* orthorhombic Cu2FeSiSe4 in Fmm2, no. 42: M06-SX maximum atom-resolved spin moment 3.528 μ_B
* Ba2FeGa in R3m: r2SCAN atomic volume 39 Å^3/atom